crystal & symmetry & case & theory & E_f [eV] \\
\hline
In1 La1 Rh1 & P31m, #157 & neutral indium vacancy defect (VIn), 27-atom host supercell, chemical potentials taken from the elemental phases & r2SCAN+SOC & 1.89 \\